Simulation summary

1. Mo(110), with half a layer of O in threefold hollows (2×1), C atom (bonded to 2 H and 2 C; one of 2 alike) of intact adsorbed butanal, coverage 0.89 per nm²: PBEsol ΔSCF on r²SCAN+rVV10 geometries (remark: its lab check passed, but had no case like this) core-level C 1s binding energy (from the Fermi level, calibrated to one measured line) 284.40 eV
2. GaN(0001) with 3/4 ML of F (1 ML = one per top-layer Ga atom), surface Ga atom (bonded to 3 N and 2 F; 1.8 Å below the surface's top heavy atom; one of 3 alike): r²SCAN ΔSCF on r²SCAN+rVV10 geometries (remark: its lab check passed, but had no case like this; the slab has an unscreened polarization field) final-state (screening) part of the Ga 2p3/2 shift (relative to the substrate's own line) 0.43 eV
3. aqueous-phase Si–O bond cleavage by H2O, aided by H3PO4, in the SiO_xN_y model cluster Si(NHSiH3)2(OH)-OSiH3, 3 added explicit waters, c(etchant) = 1 mol/L, along the associative path: PBE0-D3(BJ)/SMD//B3LYP-D4 (remark: this method missed its lab check; in ωB97M-V/SMD it lies below a neighboring minimum, so is no barrier from that side) Gibbs energy of the second transition state relative to the separated reactants (H transfer, 25 °C) 30.7 kJ/mol, Gibbs energy of the third transition state relative to the separated reactants (H transfer, 25 °C) 49.7 kJ/mol
4. amorphous Al2O3 with 7.2×10¹⁴ OH/cm², reaction O-H* + InMe3 → O-InMe2* + CH4 (InMe3 = trimethylindium), 10 Pa gas pressure, 1.11 nm² cell: transition-state theory on HSE06-D3(BJ)//r²SCAN+rVV10 (remark: r2SCAN+rVV10 missed its lab check on sticking probabilities; one patch of a glass that a learned potential made; the slab has a lower form; with estimated vibrations) log10 of the reverse rate constant in s⁻¹ (250 °C) -3.4, log10 of the reaction probability per collision (250 °C) 0.0
5. amorphous Nb2O5, one Ar atom, at one cell's bottleneck, in a ring of 5 Nb and 5 O atoms, centred 1.91 Å from the nearest atom of the undisturbed glass, closest contact Ar to O 2.48 Å: r²SCAN+rVV10 (remark: not checked against measurements; a learned potential made the glass; bonds of the glass change) barrier to permeation (highest point of the easiest path through the glass, relative to the free gas) 2.82 eV, barrier to diffusion (highest point of the easiest path through the glass, relative to the lowest site) 2.77 eV, zero-point correction to the barrier to permeation 0.03 eV
6. BCl3 adsorbed on bare monoclinic HfO2(001), coverage 0.95 per nm², intact: r²SCAN+rVV10 (remark: the surface is metastable, as it has a lower form; at best metastable, as a reacted form is lower in r2SCAN+rVV10; a bond of the surface opens) deformation energy of the surface 1.62 eV, deformation energy of the adsorbate 2.83 eV, interaction energy of the deformed adsorbate and surface -7.48 eV, nonlocal dispersion term of the adsorption energy -0.48 eV, zero-point energy change on adsorption 0.03 eV, highest harmonic wavenumber of the adsorbate 1135 cm-1
7. gaseous Hf(CH2tBu)Cl3, name: trichloro(neopentyl)hafnium: ωB97X-D3(BJ) Hf-C distance (center to ligand) 2.178 Å, Hf-Cl distance (center to ligand) 2.334 Å, smallest C-Hf-Cl angle 103 degrees, largest C-Hf-Cl angle 111 degrees, smallest Cl-Hf-Cl angle 110 degrees, largest Cl-Hf-Cl angle 114 degrees
8. single P atom on freestanding 1L h-BN with one V_B defect, in the landing configuration: r²SCAN+rVV10 harmonic wavenumber of the guest with the sheet held still (highest mode) 522 cm-1, harmonic wavenumber of the guest with the sheet held still (2nd highest mode) 522 cm-1, harmonic wavenumber of the guest with the sheet held still (3rd highest mode) 504 cm-1
9. H–Si(111) (one Si–H bond per top-layer atom), Cl atom (in Cl3Hf; bonded to Hf; one of 3 alike) of the adsorbed product of the step Si-H* + HfCl4 → Si-HfCl3* + HCl, θ = 0.87 nm⁻²: HSE06 ΔSCF on r²SCAN+rVV10 geometries (remark: not checked against measurements; the product may have lower forms) core-level Cl 2p3/2 binding-energy shift (relative to Cl bonded to Hf in gaseous HfCl4) -1.60 eV
10. Y5Ir3 (P63/mcm), r2SCAN structure: r²SCAN + spin-orbit coupling + Boltzmann transport with a constant relaxation time (remark: the same calculation in r2SCAN missed its lab check on Hall coefficients for a constant mean free path; the structure isn't fully relaxed; the mean Hall coefficient's sign depends on the scattering that is assumed) ordinary weak-field Hall coefficient at 295 K (negative if electron-like) (field along a) 4.69 ×10⁻¹⁰ m³/C, ordinary weak-field Hall coefficient at 295 K (negative if electron-like) (field along c) 3.00 ×10⁻¹⁰ m³/C, ordinary weak-field Hall coefficient at 295 K (negative if electron-like) (averaged over directions) 4.12 ×10⁻¹⁰ m³/C
11. a-In–Ga–Zn–O with cation ratio In:Ga:Zn = 1:3:2, Zn atom (bonded to 4 O; 3.35 Å from the defect) at an O vacancy (charge +2; the missing O was bonded to 3 Ga; nearest metals Ga at 1.7 Å, Ga at 1.9 Å, Zn at 3.1 Å, Zn at 3.3 Å and Ga at 3.4 Å): LAK on r²SCAN geometries (remark: such values missed their lab check; a learned potential made the glass; includes a lasting rearrangement of the glass) quadrupole coupling C_Q of ⁶⁷Zn 21.6 MHz
12. gaseous Sc(NH2NH)Cl2: ωB97X-D3(BJ) dipole moment 5.60 D
13. ZrSi2 (Cmcm), boron substituting for silicon, Wyckoff 4c site of Si, shortest interatomic distance 2.39 Å (to Si): PBEsol (remark: not checked against measurements) formation energy relative to that of B's most stable site (extreme Zr-rich limit, where a native defect costs no energy) 0.00 eV, formation energy relative to that of B's most stable site (extreme Si-rich limit, where a native defect costs no energy) 0.00 eV, formation energy relative to that of B's most stable site (chemical potentials midway between their two extremes) 0.00 eV
14. zincite (ZnO), defect pair of a zinc-site vacancy and fluorine substituting for oxygen, +1 charge state, spin-1, near-Cs symmetry: DD-PBE0 on HSE06 geometries net spin on all the F atoms 0.00 electrons, net spin on all the O atoms 1.95 electrons, net spin on all the Zn atoms 0.05 electrons
15. w-AlN with 18.8% Zr and 6.25% compensating vacancies on the cation sublattice, zero stress, single Al36Zr9N48 SQS, monodomain state: PBEsol (remark: not checked against measurements) piezoelectric constant e33 2.11 C/m², piezoelectric constant e31 -0.57 C/m², piezoelectric constant e15 -0.31 C/m², piezoelectric constant e31,f of a clamped film -1.61 C/m²
16. the gas-phase dissociative ionization e⁻ + GaCl2Br → GaClBr⁺ + Cl + 2 e⁻: B2GP-PLYP-D3(BJ)//ωB97X-D3(BJ) (remark: not checked against measurements) thermochemical threshold energy at 0 K 11.99 eV
17. the gas-phase dissociative electron attachment e⁻ + RuO2I → RuOI + O⁻: PBE0-D3(BJ)//ωB97X-D3(BJ) (remark: not checked against measurements; a ground state's spin is unsure) thermochemical threshold energy at 0 K 3.40 eV
18. hydrogen interstitial defect in a-In-Zn-O, In/Zn = 5/1, 174-atom cell, configuration 7: HISS (remark: a learned potential made the glass; the activation energy is too high, to judge by measurements) long-range migration barrier from the deepest site (charge +1) 1.43 eV
19. aqueous-phase reaction of H2O with GeH(GeH3)2-GeH3 (Ge cluster model) that breaks the Ge-Ge bond, 3 additional explicit water molecules, pure water, direct pathway without an adduct: PBE0-D3(BJ)/SMD//B3LYP-D4 (remark: this method missed its lab check) Gibbs energy of the reactant complex relative to the separated reactants (25 °C) 16.7 kJ/mol, Gibbs energy of the first intermediate relative to the separated reactants (with the bond broken and a new group on the center, 25 °C) 163.3 kJ/mol, Gibbs energy of the second intermediate relative to the separated reactants (with the bond broken and a new group on the center, 25 °C) 157.0 kJ/mol, Gibbs energy of the product complex relative to the separated reactants (25 °C) 52.7 kJ/mol
20. 4H-SiC (P63mc) with Ge on 2.78% of the C sites (1.3×10²¹ cm⁻³), periodic array of neutral dopants, site beside 4 Si (quasi-cubic), at the undoped r2SCAN lattice, site symmetry 3m, no spin-orbit coupling: HSE06 on r²SCAN geometries (remark: not checked against measurements; another form is close in energy, and other methods may prefer it; the valence band edge is ill-defined) calculated mean energy of the lowest impurity band in the gap (above the valence band edge) 0.25 eV, calculated bottom of the lowest impurity band in the gap (above the valence band edge) 0.09 eV, calculated top of the lowest impurity band in the gap (above the valence band edge) 0.72 eV, filling of the lowest impurity band in the gap 100 %, share on Ge of the lowest impurity band in the gap 27 %, share on Ge's neighbors of the lowest impurity band in the gap 18 %
21. gas-phase formation of WO(HCOO)Cl3 and HCl from WOCl4 and HCOOH by protonolysis: transition-state theory with Eckart tunneling on PBE0-D3(BJ)//ωB97X-D3(BJ) (remark: the same calculation in ωB97M-V missed its lab check on rates; overstated, as the saddle lies below the reactants) log10 of the rate constant in cm³ molecule⁻¹ s⁻¹ (100 °C, high-pressure limit) -13.9, log10 of the rate constant in cm³ molecule⁻¹ s⁻¹ (200 °C, high-pressure limit) -13.9, log10 of the rate constant in cm³ molecule⁻¹ s⁻¹ (300 °C, high-pressure limit) -13.8, log10 of the rate constant in cm³ molecule⁻¹ s⁻¹ (400 °C, high-pressure limit) -13.8
22. amorphous In-Zn-O with In:Zn = 1:5, O atom (bonded to 4 Zn; 2.77 Å from the defect) at interstitial H (charge -1; as a hydroxyl; nearest metals Zn at 2.4 Å, Zn at 2.5 Å, Zn at 2.5 Å, Zn at 2.6 Å and Zn at 2.7 Å): r2SCAN (remark: such values missed their lab check; a learned potential made the glass; metals trap two of the electrons, and in HSE06 such forms are almost never as stable as charge +1; includes a lasting rearrangement of the glass) quadrupole coupling C_Q of ¹⁷O 1.89 MHz, field-gradient asymmetry η 0.63
23. gas-phase reaction SnCl3I → SnCl2I + Cl: a collision-limit estimate on ωB97M(2)//PBE0-D3(BJ) (remark: not checked against measurements) log10 of an upper bound on the high-pressure rate constant in s⁻¹ (200 °C) -20.6, log10 of an upper bound on the high-pressure rate constant in s⁻¹ (300 °C) -13.9, log10 of an upper bound on the high-pressure rate constant in s⁻¹ (400 °C) -9.3
24. In4AsP3 (P-43m), interstitial Ru, an ordered alloy: HSE06 (remark: a lower state may be missing; less sure for a partly filled d or f shell; a charge may not be stable; this method missed its lab check) transition level above valence band (+2/+1) 0.23 eV, transition level below conduction band (+2/+1) 0.91 eV
25. surface reaction CH3CH(CH3)NC(CH2)NC(CH3)CH3_ads → CH3CH(CH2)NC(CH2)NC(CH3)CH3_ads + H_ads on NiSi(111), Ni/Si termination: rev-vdW-DF2 (remark: this method missed its lab check) activation barrier from the adsorbed reactant 1.75 eV
26. amorphous In-Ga-Zn oxide (In:Ga:Zn = 1:1:4), Zn atom (bonded to 4 O; 3.20 Å from the defect) at interstitial H (charge -1; as a hydroxyl; nearest metals In at 2.5 Å, Zn at 2.7 Å, Zn at 2.7 Å, Zn at 2.7 Å and Zn at 2.7 Å): r2SCAN (remark: not checked against measurements; a learned potential made the glass; metals trap two of the electrons, and in HSE06 such forms are almost never as stable as charge +1; includes a lasting rearrangement of the glass; without the cell's charged background, about 0.2 eV higher per unit of positive charge; with the core hole its sign may differ) initial-state Zn 1s binding-energy shift (relative to its element's mean in the defect-free film) -0.43 eV, initial-state Zn 1s binding-energy shift (relative to the same atom without the defect) -0.15 eV
27. capacitor at V = 0 (film: wurtzite AlN (0001), both electrodes: IrO2 (101) with O termination), 8 cation planes thick, rutile IrO2 strained to fit the film, single domain, polarized from bottom to top, with one N moved from the film's outermost layer into the electrode at the top interface, one per 50 Å², neutral cell: RPBE on r²SCAN+rVV10 geometries (remark: not checked against measurements; an electrode reconstructed; the vacancy moved or changed its form; the defect is spread over several sites) energy to move that N into the electrode -0.79 eV
28. H2O* + I* → HI* + OH* on Al-terminated Al3Ta(110): harmonic transition-state theory on RPBE//rev-vdW-DF2 log10 of the backward rate constant in s⁻¹ (300 °C, per site at unit coverages) 11.2
29. gaseous RuF(CO)⁺, triplet, cation of: carbonylfluororuthenium: r²SCAN-D4//ωB97X-D3(BJ) (remark: a ground state's spin is unsure) electronic energy of the quintet relative to the triplet 0.27 eV
30. thermally activated (plasma-free) ALD of Al3Ti on Al3Ti(110) with Al termination, exposures in the order TiBr4, Al(CH3)3, H2, doses: 10 Pa for 2 s then 100 Pa for 10 s then 100 Pa for 10 s, with 5 s purges: a mean-field microkinetic model on rev-vdW-DF2 (worse than guessing on published processes) (remark: this model missed its lab check; saturation is unsure, as dense layers rebuild the surface; no growth of Al3Ti, with solid TiC favoured; that may be false, as this functional puts deposition too far uphill) net Al growth per cycle (200 °C) -0.070 atoms/nm², net Ti growth per cycle (200 °C) -0.022 atoms/nm²
31. Mg-doped rutile TiO2 with 1 Mg replacing Ti and 1 O vacancy per 8 formula units, (101) film with in-plane lattice fixed to SnO2, most favorable arrangement found, P1 symmetry, in the ideal rutile frame, one domain, fixed-cell response at 0 K: LDA (remark: the same calculation in r2SCAN+rVV10 missed its lab check; for one orientation of the dopants; seems to include a switch that may be irreversible; the cell is polar, so this may be a frozen ferroelectric's response; r2SCAN+rVV10 missed a lab check of how strain shifts anatase's soft mode; undoped rutile TiO2 comes out much too soft) polarization induced by 1 MV/cm (normal to the film, in the softer sense) 13.99 μC/cm², energy density stored at 1 MV/cm (normal to the film, in the softer sense) 6.06 J/cm³
32. acetylacetonate release SiI3OC(CH3)(CHC(CH3)(O))* → acac* + SiI3* on mixed Co/Si-terminated CoSi(100), acac: acetylacetonate: rev-vdW-DF2 (remark: this method missed its lab check; a lower, chelated state may have been missed; only an estimate, as no saddle converged; further bonds break past the saddle) activation barrier from the adsorbed reactant 0.61 eV